Computed values

With HISS, we obtain for an Al_Hf center in monoclinic hafnium oxide (net spin 1 μB at charge 0 and 0 μB at charge -1) (remark: the same atoms are lower as another defect; such values missed their lab check) a vertical optical emission energy, conduction band to defect, charge 0 before capture of 3.55 eV.